Calculated properties

tetragonal Ir₅Ni (space group No. 123) was studied in HSEsol, where its theoretical Eg equals 0.00 eV.
Sn2PtSe6 (space group P-31m) (-0.75% biaxial strain in the (0001) plane) was studied in MN15-L, where its theoretical minimum direct energy gap equals 1.426 eV.